| Formula | Space group | Theory | Atomic volume [Å^3/atom] |
|---|---|---|---|
| C10S4Cl4 | P-1, #2 | r2SCAN+D4 | 17 |
| MgLaLiSb2 | P3m1, #156 | r2SCAN | 29 |